Co2FeSi (Fm-3m), Rh substituting for Si, 1 in 8; DFT (r2SCAN) (remark: doubtful); D(E) averaged from about 0.4 eV below to about 0.4 eV above E_F: 0.354 states/eV per atom; total spin magnetic moment of the cell: 47.2 μB
LiIrF6 (R-3), Va_{Ir}⁰ defect, 32-atom cell; hybrid DFT (HSE06); D(E) averaged from about 0.4 eV below to about 0.4 eV above E_F: 0.090 states/eV per atom; spin polarisation near the Fermi level: 14.02 %; total spin magnetic moment of the cell: 1 μB; largest single-site spin moment (m_max): 1.107 μB
VPd9Zn2 (P4/mmm), Va_{V}⁰ defect, 48-atom cell; DFT-PBEsol; D(E) averaged from about 0.4 eV below to about 0.4 eV above E_F: 0.925 states/eV per atom
Pd5SnSe (P4/mmm), Pb substituting for Sn, 1 in 4; rev-vdW-DF2; D(E) averaged from about 0.4 eV below to about 0.4 eV above E_F: 0.585 states/eV per atom
Sb8Se3 (C2/m); BEEF-vdW; D(E) averaged from about 0.4 eV below to about 0.4 eV above E_F: 0.166 states/eV per atom
TiNb3B4 (Pmm2), S_{B} defect (site 4 of 4), 1 in 16; DFT (r2SCAN); D(E) averaged from about 0.4 eV below to about 0.4 eV above E_F: 0.235 states/eV per atom
Nb18SeS17 (R3m); GFN1-xTB (tight binding) (remark: doubtful: it relaxed to a cell whose proportions differ from the given one's by over 8%); D(E) averaged from about 0.4 eV below to about 0.4 eV above E_F: 1.501 states/eV per atom
Sr2NiCuAs2 (P-6m2), Va_{As}⁰ defect (next to 3 Ni), 24-atom cell; HSE12s (remark: doubtful); D(E) averaged from about 0.4 eV below to about 0.4 eV above E_F: 0.244 states/eV per atom
LaYAuSi3 (Fmmm), Zn_{Au} defect, 1 in 4; HISS; D(E) averaged from about 0.4 eV below to about 0.4 eV above E_F: 0.265 states/eV per atom
Ni2AgCuIn8 (P422); BEEF-vdW; D(E) averaged from about 0.4 eV below to about 0.4 eV above E_F: 0.444 states/eV per atom
BaAgZn2 (R-3m); DFT (r2SCAN); D(E) averaged from about 0.4 eV below to about 0.4 eV above E_F: 0.641 states/eV per atom
SrCa2Zn2 (P4/mbm), Cd_{Ca} defect, 25% Cd; DFT (r2SCAN); D(E) averaged from about 0.4 eV below to about 0.4 eV above E_F: 0.672 states/eV per atom
full-Heusler ScPd2Pb, Sc_{Pd}⁰ defect, 32-atom cell; rMS-RPBEl; D(E) averaged from about 0.4 eV below to about 0.4 eV above E_F: 0.465 states/eV per atom
Ta3Au (P4/mmm), Va_{Au}⁰ defect, 32-atom cell; DFT-PBEsol; D(E) averaged from about 0.4 eV below to about 0.4 eV above E_F: 0.879 states/eV per atom
AgAl7 (R-3m), Al_{i}⁰ defect, 32-atom cell; DFT (r2SCAN); D(E) averaged from about 0.4 eV below to about 0.4 eV above E_F: 0.319 states/eV per atom
RhIn2S4 (Imma); HISS; D(E) averaged from about 0.4 eV below to about 0.4 eV above E_F: 0.224 states/eV per atom